Simulation summary

r²SCAN+rVV10 gives the reaction O-H* + Ta(OEt)5 → O-Ta(OEt)4* + EtOH (first ligand exchange) on α-cristobalite SiO2(101) at a hydroxyl coverage of 4.9 nm⁻² (one OH per silanol Si) (lateral cell size 1.63 nm²) (remark: not checked against measurements) a ΔE_ads of the pre-reaction complex (negative when bound) of -1.67 eV, a ΔE_rxn (separated reactants → separated products) of -0.92 eV, an overall reaction energy at the most favourable site found (isolated reactants → isolated products) of -1.46 eV, an energy change on going from infinitely separated reactants to surface-bound products, before any desorb of -2.09 eV and a gaseous product desorption energy of 1.17 eV.